First-principles data

Q: What does HSE06+D3 give for triclinic Au1 Br3 [P1̄, #2] (at 1.5 GPa)?
A: The minimum optical phonon frequency ω_min at the Γ point (imaginary modes negative) is 40.19 1/cm.

Q: What does DFT (PBEsol) give for hexagonal Ga2 Rh3 Sr1 [P6/mmm, #191]?
A: The formation energy per atom is -0.63 eV per atom.

Q: What does HISS give for rhombohedral LaAlO3 [R-3c] (-1.6% uniaxial strain along [0001])?
A: The computed lowest direct band-gap energy E_dir is 6.094 eV.
When unstrained LaAlO3 (perovskite, R-3c) is measured, the band gap is 5.6 eV.

Task: estimate the DFT (PBEsol) result for SrCaAu2 [Amm2] (remark: without LO-TO splitting).
Answer: maximum zone-center phonon frequency (no LO-TO splitting) 164 1/cm

Q: What does OFR2 give for tetragonal Mg1 O4 S1 [I4̄, #82] (-1% uniaxial strain along [001])?
A: The E_strained − E_unstrained is 0.088 meV atom⁻¹ and the applied uniaxial stress (σ > 0 for tension) is -0.127 GPa.

Task: estimate the BLYP result for monoclinic Ge2 Pd2 Si1 [Cm, #8] (remark: doubtful: it includes the strain energy of another functional's geometry).
Answer: formation energy per atom -0.04 eV per atom

Q: What does rev-vdW-DF2 give for wurtzite-derived Mg2SbN3 [Cmc21]?
A: The computed lowest direct band-gap energy E_dir is 1.327 eV.

Q: What does DFT (PBEsol) give for monoclinic Al2 Ga1 V3 Zn6 [C2/m, #12] (-1.5% biaxial strain in the (001) plane)?
A: The density of electronic states g(E) within roughly 0.4 eV on either side of the Fermi level is 0.389 states/eV per atom, the E_strained − E_unstrained is 5.847 meV atom⁻¹ and the mean in-plane stress σ∥ (positive = tensile) is -4.826 GPa.